Computed values

AlGa<sub>3</sub>PAs<sub>3</sub> [#25] / DFT (r2SCAN) / E<sub>form</sub>: -0.52 eV per atom
SnRuLa [#129] / PET-OMat-S (machine-learned potential) / E<sub>form</sub>: -0.53 eV per atom
Mg<sub>4</sub>PbTe<sub>3</sub>Se<sub>2</sub> [#12] / DFT-PBEsol / E<sub>form</sub>: -0.85 eV per atom
MoGeO<sub>2</sub> [#12] / DFT (LDA) (remark: doubtful: it includes the strain energy of another functional's geometry) / E<sub>form</sub>: -1.43 eV per atom
SnZn<sub>2</sub>SiN<sub>4</sub> [#82] / DFT (r2SCAN) / E<sub>form</sub>: -0.50 eV per atom
GaRuSr<sub>2</sub>O<sub>6</sub> [#225] / DFT (r2SCAN) (remark: not the ground state) / E<sub>form</sub>: -2.29 eV per atom
Hf4O2AsTe [P-6m2] / hybrid DFT (HSE06) / E<sub>form</sub>: -1.32 eV per atom
TiRu<sub>2</sub>CN<sub>2</sub> [#139] / DFT-PBEsol / E<sub>form</sub>: 0.02 eV per atom
HfTaGe [Ima2] / MACE-MPA-0 (machine-learned potential) / E<sub>form</sub>: -0.47 eV per atom
CaPd5Si [P4/mmm] / DFT-PBEsol / E<sub>form</sub>: -0.62 eV per atom
Cs2ThI6 [P-3m1] / r2SCAN+D4 / E<sub>form</sub>: -1.87 eV per atom
kesterite ZnCu<sub>2</sub>GeS<sub>4</sub> / OFR2 / E<sub>form</sub>: -0.53 eV per atom
Ba2SrBr6 [P-62m] / PET-MAD-S 1.6 (machine-learned potential) / E<sub>form</sub>: -2.65 eV per atom
Mg4NbSO4 [I4/m] / MACE-MPA-0 (machine-learned potential) / E<sub>form</sub>: -1.99 eV per atom
Sn<sub>2</sub>Ca [#164] / DFT (r2SCAN) / E<sub>form</sub>: -0.49 eV per atom
Ti<sub>4</sub>Nb<sub>3</sub>ZrGe<sub>4</sub> [#38] / DFT (r2SCAN) / E<sub>form</sub>: -0.63 eV per atom
Bi<sub>3</sub>AsO<sub>4</sub>F<sub>4</sub> [#1] / DFT (LDA) (remark: doubtful: it includes the strain energy of another functional's geometry) / E<sub>form</sub>: -1.94 eV per atom
AlBiS2 [P2/c] / PET-OMat-S (machine-learned potential) / E<sub>form</sub>: -0.74 eV per atom
Mg<sub>3</sub>Cd<sub>3</sub>Se<sub>5</sub>Te [#156] / MACE-MPA-0 (machine-learned potential) / E<sub>form</sub>: -0.89 eV per atom
AgSb<sub>2</sub>Sn [#99] / SCAN (remark: doubtful: it includes the strain energy of another functional's geometry) / E<sub>form</sub>: 0.25 eV per atom
InSrCsBr<sub>6</sub> [#149] / PBEsol+D3(BJ) (remark: doubtful: it includes the strain energy of another functional's geometry) / E<sub>form</sub>: -1.72 eV per atom
MoZrP [#189] / AM05 / E<sub>form</sub>: -1.10 eV per atom
Sb5AsP6 [P31m] / r2SCAN+D4 / E<sub>form</sub>: 0.14 eV per atom
MgSr<sub>3</sub>N [#221] / optB88-vdW / E<sub>form</sub>: -0.42 eV per atom